{"compound": "Sc2MgRh4Ga", "space_group": "P4/mmm", "method": "DFT (r2SCAN)", "colour CIELAB (L*)": 75, "colour CIELAB (a*)": 10, "colour CIELAB (b*)": 7, "colour CIELAB (C*)": 12}
{"compound": "Al₂Zn₂Ca", "space_group": "I4/mmm, tetragonal", "method": "DFT (r2SCAN)", "colour CIELAB (L*)": 80, "colour CIELAB (a*)": -3, "colour CIELAB (b*)": -2, "colour CIELAB (C*)": 3}
{"compound": "Sn₂Cu₂HfY", "space_group": "P3̄m1, trigonal", "method": "DFT (r2SCAN)", "colour CIELAB (L*)": 73, "colour CIELAB (a*)": 4, "colour CIELAB (b*)": 5, "colour CIELAB (C*)": 6}
{"compound": "Ga₉Au₂La₃", "space_group": "Immm, orthorhombic", "method": "DFT (r2SCAN)", "colour CIELAB (L*)": 82, "colour CIELAB (a*)": 0.00, "colour CIELAB (b*)": 1, "colour CIELAB (C*)": 1}
{"compound": "PtCa₄", "space_group": "I4₁/amd, tetragonal", "method": "DFT (r2SCAN)", "colour CIELAB (L*)": 86, "colour CIELAB (a*)": 2, "colour CIELAB (b*)": 10, "colour CIELAB (C*)": 11}
{"compound": "PdNi₄La", "space_group": "Cmmm, orthorhombic", "method": "DFT (r2SCAN)", "colour CIELAB (L*)": 81, "colour CIELAB (a*)": 1, "colour CIELAB (b*)": 2, "colour CIELAB (C*)": 2}
{"compound": "RuLuB₂", "space_group": "Pnma, orthorhombic", "method": "DFT (r2SCAN)", "colour CIELAB (L*)": 77, "colour CIELAB (a*)": -3, "colour CIELAB (b*)": 9, "colour CIELAB (C*)": 10}
{"compound": "SrRhBi3", "space_group": "Pmn21", "method": "r²SCAN+rVV10", "colour CIELAB (L*)": 77, "colour CIELAB (a*)": 2, "colour CIELAB (b*)": 0.00, "colour CIELAB (C*)": 2}
{"compound": "IrRhNi", "space_group": "Imm2, orthorhombic", "method": "DFT (r2SCAN)", "colour CIELAB (L*)": 90, "colour CIELAB (a*)": 0.00, "colour CIELAB (b*)": 3, "colour CIELAB (C*)": 3}
{"compound": "Mg7In2", "space_group": "P-31m", "method": "DFT (r2SCAN)", "colour CIELAB (L*)": 96, "colour CIELAB (a*)": 0.00, "colour CIELAB (b*)": -1, "colour CIELAB (C*)": 1}
{"compound": "La2ScPt4Ga3", "space_group": "P-4m2", "method": "DFT (r2SCAN)", "colour CIELAB (L*)": 74, "colour CIELAB (a*)": 0.00, "colour CIELAB (b*)": 4, "colour CIELAB (C*)": 4}
{"compound": "SrZnGe2", "space_group": "Cmcm", "method": "DFT (r2SCAN)", "colour CIELAB (L*)": 75, "colour CIELAB (a*)": 1, "colour CIELAB (b*)": 6, "colour CIELAB (C*)": 7}
{"compound": "InAu₇Ba₂", "space_group": "P4̄m2, tetragonal", "method": "DFT (r2SCAN)", "colour CIELAB (L*)": 79, "colour CIELAB (a*)": 2, "colour CIELAB (b*)": 10, "colour CIELAB (C*)": 10}
{"compound": "Na2Sr2Zn", "space_group": "I4/mmm", "method": "DFT (r2SCAN)", "colour CIELAB (L*)": 89, "colour CIELAB (a*)": 1, "colour CIELAB (b*)": 11, "colour CIELAB (C*)": 11}
{"compound": "PuTe₂ (plutonium ditelluride)", "space_group": "P4/nmm, tetragonal", "method": "r²SCAN+rVV10", "colour CIELAB (L*)": 64, "colour CIELAB (a*)": 10, "colour CIELAB (b*)": 4, "colour CIELAB (C*)": 10}
{"compound": "Ag₂Te (silver telluride)", "space_group": "Pmmn, orthorhombic", "method": "DFT (r2SCAN)", "colour CIELAB (L*)": 68, "colour CIELAB (a*)": 1, "colour CIELAB (b*)": 0.00, "colour CIELAB (C*)": 1}
{"compound": "Ir4AgB3", "space_group": "Pmmm", "method": "DFT (r2SCAN)", "colour CIELAB (L*)": 72, "colour CIELAB (a*)": 1, "colour CIELAB (b*)": -2, "colour CIELAB (C*)": 2}
{"compound": "Zn₂Au₂PdLa", "space_group": "Cmmm, orthorhombic", "method": "DFT (r2SCAN)", "colour CIELAB (L*)": 77, "colour CIELAB (a*)": 7, "colour CIELAB (b*)": 8, "colour CIELAB (C*)": 10}
{"compound": "Co4N", "space_group": "Pm-3m", "method": "DFT (r2SCAN)", "colour CIELAB (L*)": 76, "colour CIELAB (a*)": 6, "colour CIELAB (b*)": 10, "colour CIELAB (C*)": 11}
{"compound": "InMgCa₂", "space_group": "Fm3̄m, cubic", "method": "DFT (r2SCAN)", "colour CIELAB (L*)": 83, "colour CIELAB (a*)": -3, "colour CIELAB (b*)": -1, "colour CIELAB (C*)": 3}
{"compound": "CuCaSi", "space_group": "P6₃/mmc, hexagonal", "method": "DFT (r2SCAN)", "colour CIELAB (L*)": 85, "colour CIELAB (a*)": -5, "colour CIELAB (b*)": 1, "colour CIELAB (C*)": 5}
{"compound": "Ru₅HfSc₄", "space_group": "P4/mmm, tetragonal", "method": "DFT (r2SCAN)", "colour CIELAB (L*)": 71, "colour CIELAB (a*)": -5, "colour CIELAB (b*)": 2, "colour CIELAB (C*)": 5}
{"compound": "Ru₄NbTi₃", "space_group": "Pmmm, orthorhombic", "method": "DFT (r2SCAN)", "colour CIELAB (L*)": 81, "colour CIELAB (a*)": 1, "colour CIELAB (b*)": -4, "colour CIELAB (C*)": 4}
{"compound": "ordered Mg₁.₅Zn₄.₅Ag", "space_group": "Immm, orthorhombic", "method": "DFT (r2SCAN)", "colour CIELAB (L*)": 91, "colour CIELAB (a*)": 0.00, "colour CIELAB (b*)": 2, "colour CIELAB (C*)": 2}